We ran RPBE//rev-vdW-DF2 on the cleavage of adsorbed SiH$_{2}$Cl$_{2}$ to adsorbed SiH$_{2}$Cl plus adsorbed Cl on Ru/Si-terminated CsCl-type RuSi(110) precovered to 3.1 PF$_{3}$ per nm² (0.97 nm² cell) (remark: the barrier may be too high, as the path starts above the reactants' lowest state) and found that its reverse activation energy relative to the separately adsorbed products is 0.80 eV, its transition-state energy referenced to the vapour-phase reactant is 1.06 eV and its transition-state destabilisation relative to the clean surface, both energies referenced to the gas (positive = less stable) is 0.84 eV.
When an O atom (bonded to 3 In and 1 Zn; 2.74 Å from the defect) at an O vacancy holding one H (charge +1; as H on metal; the missing O was bonded to 2 In and 2 Zn; nearest metals Zn at 1.8 Å, In at 2.0 Å, In at 2.5 Å, Zn at 2.7 Å and In at 3.5 Å) in amorphous In-Ga-Zn oxide (In:Ga:Zn = 2:1:3) is calculated with LAK on r²SCAN geometries (remark: such values missed their lab check; a learned potential made the glass; the sign means little, as η is near 1), the ¹⁷O quadrupolar coupling constant C_Q is -0.95 MHz.